{"compound": "ordered In0.2Ga0.8P", "space_group": "Imm2", "system": "+4.5% uniaxial strain along [100]", "method": "WC", "me* [m_0]": 0.07}